{"formula": "BaMo(PO4)2", "sg": "C2/m", "xc": "r2SCAN", "theoretical density [g cm⁻³]": 4.12, "ΔE vs. competing phases [meV atom⁻¹]": -15, "crystal binding energy relative to isolated atoms [eV per atom]": 5.69}